Computed values

When zinc-blende SiC (3C, F-43m) with 6.25% B substitution on the Si sublattice (3.0×10²¹ dopants/cm³) (periodic charge-neutral doping, pristine r2SCAN lattice constants, SOC not included) is calculated with TASK on r²SCAN geometries (remark: the same calculation in HSE06 missed its lab check), the calculated carrier-induced bandgap shift at matched hole density (undoped host, uniform neutralising background) is 0.082 eV, the hole optical effective mass (undoped host, same hole concentration, jellium background) is 0.704 m₀ and the unscreened plasma energy of the pristine host with as many holes and a uniform compensating background charge is 2.43 eV.
We ran HSE06 on r²SCAN+rVV10 geometries on zinc blende GaN with compensating vacancies on 4.17% of the cation sites and compensating vacancies on 4.17% of the N sites (stress-free, Ga46N46 cell) (remark: this method missed its lab check) and found that its calculated band gap (counting any defect levels) is 1.31 eV.
We ran RPBE at r²SCAN's lattice on Zr-site Si adjacent to the O self-interstitial (Si_Zr–O_i) in baddeleyite (zirconium dioxide) (charge state 0, 3-fold coordinated O site, C1 symmetry) (remark: the structure may be metastable in r2SCAN) and found that its O-O bond distance at the defect site is 1.466 angstrom and its length of the shortest Si–O bond at the defect center is 1.675 angstrom.
We ran LDA on PBEsol geometries on randomly placed Si vacancies in hexagonal vanadium disilicide (VSi2) in #180 (Si-site fraction 9%, overall site fraction 5.8/100) and found that its N(EF) is 0.53 states/(eV atom).
We ran RPBE//r²SCAN+rVV10 on the reaction O-H* + O-GaMe2* → (O)2GaMe* + CH4 (later ligand exchange; following O-H* + GaMe3 → O-GaMe2* + CH4; the grafted Ga is bonded to one O and one OH of the surface) on rutile SnO2(110), hydroxylated with 4.7 terminal OH/nm² and 4.7 bridging OH/nm² (slab model with a 1.29 nm² lateral cell) (remark: not checked against measurements; sensitive to the slab's thickness) and found that its reaction energy to separated products at the most favorable site found is -0.24 eV.
We ran CCSD(T)//ωB97X-D3(BJ) on the gas-phase dissociation ZnCl(OEt) → ZnCl + OEt (remark: not checked against measurements; a structure keeps a stray imaginary mode) and found that its dissociation energy at 0 K is 3.74 eV.
When amorphous Mo65Al35 (a-Mo65Al35) (quenched from the melt) is calculated with r²SCAN on PBEsol geometries (remark: a learned potential made the glass), the Mo share of the Fermi-level PDOS (approx.) is 97 % and the Al share of the Fermi-level PDOS (approx.) is 3 %.
When the (210) cubic PdAl surface in #198 (outer planes as cut: AlPd/Pd/Al/Al at depths of 0.0/0.2/0.3/0.4 Å) is calculated with optB88-vdW//rev-vdW-DF2 (remark: not checked against measurements), the specific surface energy is 1.58 J/m2.
We ran G0W0@r²SCAN + r²SCAN relaxation energies on a P interstitial defect (P_i) in triclinic ordered Hf0.5Zr0.5O2 in #2 (ordered phase of the alloy) (remark: a lower state may be missing; the host's gap may be too narrow; not converged with the cell's size; not checked against measurements) and found that its (-/3-) charge transition level above the VBM is 4.62 eV.
We ran optB88-vdW//rev-vdW-DF2 on CH2N on the Si-terminated C49-TiSi2(021) surface (a < c < b) (remark: the same calculation in rev-vdW-DF2 missed its lab check) and found that its formation energy w.r.t. CH4(g) + NH3(g) + H2(g) is 0.59 eV.
When an O atom (in Cl2MoO; bonded to Mo) of the adsorbed product of the step O-H* + O-MoOCl3* → (O)2MoOCl2* + HCl (earlier: MoOCl4 binds at O-H and loses Cl as HCl) on a-SiO2 (4.1 OH/nm²) (coverage = 0.69/nm2) is calculated with r²SCAN ΔSCF on r²SCAN+rVV10 geometries (remark: its lab check passed, but had no case like this; one small patch, and a learned potential made the glass; the surface is metastable, as it has a lower form; the product may have lower forms), the O 1s XPS binding energy referred to the vacuum level of the surface before adsorption and calibrated to a single measured peak is 538.12 eV, the O 1s core-level shift with respect to the substrate line is -0.08 eV, the ΔBE_initial(O 1s) vs. substrate peak is 1.53 eV and the final-state contribution to the O 1s core-level shift relative to the substrate peak is -1.61 eV.
When H interstitial in 1:3:2 (In:Ga:Zn) amorphous In-Ga-Zn oxide (32 sampled electron trap sites, EF at the CBM) is calculated with HSE06 (relaxed in HSE06) (remark: a learned potential made the glass), the percentage of sites whose stable charge state is +1 is 100 %.
We ran rev-vdW-DF2 on the dissociation of Al(N(CH3)2)F2* into Al(N(CH3)2)F* and F* on Al-terminated Al3Ta(110) (remark: this method missed its lab check; the top lies below the separated reactants or products) and found that its forward barrier Ea,fwd, referenced to the adsorbed reactant is 0.70 eV and its apparent activation barrier, referenced to the gas-phase reactant is -2.04 eV.
We ran r2SCAN meta-GGA on an O vacancy near the interface of SiO2 on Si0.5Ge0.5(001) strained to Si (0.9 Å into the Si0.5Ge0.5 from interface 1, total charge 0, reaction: Si-Si + H2 → Si-H + H-Si) (remark: one path at one site in one model; the reactants have a lower arrangement; only H's modes are counted; not checked against measurements) and found that its ZPE correction to Ea,fwd with ordinary hydrogen (protium) is -0.018 eV, its ZPE(TS) − ZPE(initial state), D isotope is -0.013 eV, its ZPE correction to the reverse activation energy (H) is -0.080 eV, its change in reverse barrier height due to zero-point energy, D case is -0.056 eV, its zero-point energy contribution to ΔE of reaction, with hydrogen is 0.061 eV and its change in reaction energy due to zero-point energy, deuterated is 0.043 eV.
We ran PBEsol + Landauer transport on P substituting for Cu at the (211) twin boundary in θ-CuAl2 (2.71 solute atoms per nm²) (remark: the same calculation in r2SCAN missed its lab check on pure metals' clean boundaries; may include another fault beside the boundary; may not be converged) and found that its added area-specific resistance vs. the undoped boundary is 0.090 fΩ m², its RA product is 0.957 fΩ m², its mean electron reflectance is 48.6 % and its Landauer conductance divided by cross-sectional area is 0.5079 ×10¹⁵ S/m².
When O-site N adjacent to a missing Ga atom (NO–VGa) in monoclinic gallium(III) oxide (charge +3, spin 1/2, on the Ga site with 4 O at a mean 1.84 Å and the O site with 3 Ga at a mean 1.91 Å, about Cs symmetry, nucleus: Ga with 5 O at 1.89 to 2.05 Å, 3.52 Å from the atom with the most spin, mean of 2 alike) is calculated with DD-PBE0 on HSE06 geometries (remark: the isotropic part lacks core polarization), the gallium-69 contact hyperfine constant is 6.78 MHz and the anisotropic part (A∥ − a_iso)/2 of the ⁶⁹Ga hyperfine interaction is 1.37 MHz.
When randomly placed interstitial C atoms in cubic iridium (Ir) in #225 (N_defects/N_sites = 2.9/100, static ions, directional average) is calculated with r²SCAN + Kubo-Greenwood on PBEsol geometries (remark: not checked against measurements; spin-orbit coupling, which is left out, would probably raise it), the electrical resistivity in the T → 0 limit is 6.2 micro-ohm cm and the specific residual resistivity of the defects ρ0/c is 2.1 μΩ cm per % of sites.
We ran ωB97M-V//r²SCAN+rVV10 on the reaction Hf* + 4 F* + SiI4(g) → HfF3I(g) + SiFI3(g) at the added Hf atom (originally bonded to 6 F) on HfF4(100) with a single HfF4 unit added (periodic surface cell, 1.52 nm² in area) (remark: r2SCAN+rVV10 missed its lab check on which materials etch) and found that its energy change of the overall reaction per etched atom is 1.91 eV.
We ran r2SCAN meta-GGA on an interstitial N2 molecule in amorphous In-Ga-Zn oxide (In:Ga:Zn = 10:1:1) (at a site beside a void where it rests at charge 0 as an N2 molecule, with N bonded to In at 2.64 Å, and N bonded to In at 2.47 Å, Fermi level at the conduction band minimum, against N2 gas) (remark: a learned potential made the glass; not checked against measurements; without dispersion; one site in one model; includes a lasting rearrangement of the glass) and found that its charged-state formation energy (q = 0) is 1.37 eV.
When a substitutional Ga impurity adjacent to a substitutional Ga impurity (GaSi–GaSi) in silicon (Si) (charge -1, spin 1/2, about D3d symmetry, nucleus: Si with 4 Si at 2.35 to 2.36 Å, 5.87 Å from the atom with the most spin, mean of 6 alike) is calculated with PBEsol on HSE06 geometries, the local spin population from Voronoi analysis is 0.013 electrons.
When tetragonal YNi2Si2 in #139 is calculated with r²SCAN + spin-orbit coupling (remark: not checked against measurements), the ħ²ω_p² (Drude, E ∥ a) is 21.0 eV² and the cc component of the squared intraband plasma frequency, (ħω_p,cc)² is 34.5 eV².
We ran r²SCAN on r²SCAN+rVV10 geometries on a surface Al atom (bonded to 5 O; 1.5 Å below the adsorbate-free surface's top heavy atom) beside reacted CF2 (split into CF (on Al and O) and F (on Al)) on clean α-Al2O3(0001) (coverage = 0.73/nm2) (remark: other products may be lower) and found that its ground-state partial charge on Al from Bader analysis is 2.50 e and its Bader charge of Al with the core hole (hole charge included) is 2.96 e.
We ran r²SCAN+rVV10 on one W atom on free-standing monolayer 1H-WSe2 with a vacancy of one W and all its six Se neighbours (remark: not checked against measurements; the empty opening is metastable; leaving the opening costs more) and found that its penetration barrier through the sheet from the landing site is 0.90 eV.
When a C atom (bonded to H, 2 C and La; one of 15 alike) of gaseous tris(cyclopentadienyl)lanthanum (LaCp3) (isolated molecular species) is calculated with RPBE ΔSCF on r²SCAN+rVV10 geometries (remark: its lab check passed, but lacked some of these elements), the C 1s BE (vs. E_vac, one-point calibration to experiment) is 289.52 eV and the C 1s core-level shift with respect to C bound to 4 H atoms in gaseous CH4 is -1.32 eV.
When wz-AlN:Zn,Ge with 4.17% Zn and 4.17% Ge as percentages of all cation sites (zero external stress, random alloy modelled by one Al44Zn2Ge2N48 SQS, no domain walls) is calculated with DFT (PBEsol) (remark: not checked against measurements), the stiffness tensor element c11 is 370 GPa, the stiffness tensor element c12 is 134 GPa, the stiffness tensor element c13 is 105 GPa, the stiffness tensor element c33 is 355 GPa and the stiffness tensor element c44 is 107 GPa.
When the gas-phase reaction RuCpMe(CO)2 → RuCpMe(CO) + CO is calculated with r²SCAN-D4//PBE0-D3(BJ) (remark: this method missed its lab check), the bond dissociation energy at 298 K (as an enthalpy) is 234.1 kJ mol⁻¹.
When electron-impact dissociative attachment of MoHF4 gas forming MoF4 and H⁻ is calculated with r²SCAN-D4//ωB97X-D3(BJ) (remark: not checked against measurements), the thermochemical onset at 0 K is 1.25 eV.
We ran CCSD(T)//PBE0-D3(BJ) on the gas-phase reaction Al(NEt2)3 + NH3 → Al(NH2)(NEt2)2 + HNEt2 (remark: not checked against measurements) and found that its ΔrH(298 K) is -2.6 kJ mol⁻¹.
We ran LAK on r²SCAN geometries on an O atom (bonded to 4 Zn; 3.32 Å from the defect) at interstitial H (charge -1; as a hydroxyl; nearest metals Zn at 2.5 Å, Zn at 2.5 Å, Zn at 2.5 Å, Zn at 2.6 Å and Zn at 3.1 Å) in amorphous mixed oxide of indium, gallium and zinc in the atomic proportions 1:1:4 (remark: such values missed their lab check; a learned potential made the glass; metals trap two of the electrons, and in HSE06 such forms are almost never as stable as charge +1; the sign means little, as η is near 1) and found that its ¹⁷O QCC (C_Q) is -1.45 MHz.
When an O atom (bonded to 1 In and 2 Ga; 3.38 Å from the defect) at an O vacancy (charge 0; the missing O was bonded to 1 In, 1 Ga and 2 Zn; nearest metals In at 1.5 Å, Ga at 1.8 Å, Zn at 1.8 Å, Zn at 2.8 Å and Ga at 3.7 Å) in amorphous mixed oxide of indium, gallium and zinc in the atomic proportions 2:1:1 is calculated with r2SCAN meta-GGA (remark: not checked against measurements; a learned potential made the glass; with the core hole its sign may differ), the initial-state O 1s binding energy relative to the average for oxygen in the defect-free film is 0.15 eV and the O 1s binding energy shift without final-state effects, relative to the same atom in the absence of the defect is -0.08 eV.
We ran HSE06 hybrid DFT on O-site C (CO) in A-type lanthana (most favourable atomic arrangement for each defect charge) (remark: the supercell may bias an open shell's anisotropy; not checked against measurements) and found that its P_min (q = 0), lowest principal value of the elastic dipole tensor Pij (P > 0 for expansion) is 4.4 eV, its intermediate principal elastic dipole component, charge 0 (sign convention: positive = expansive) is 5.2 eV and its largest principal value of the elastic dipole tensor in charge state 0 (positive for lattice expansion) is 7.8 eV.
When the complex formed between WCl5 and SiH(OSiH3)3 in the gas phase before they react to yield WHCl4 and SiCl(OSiH3)3 (doublet; second reactant: a molecular model of a hydride; surface modeled: silica) is calculated with ωB97X-D3(BJ), the distance between the Si and Cl atoms that become bonded in the reaction is 3.24 angstrom and the Mayer bond order of the Si–Cl bond formed in the reaction is 0.07.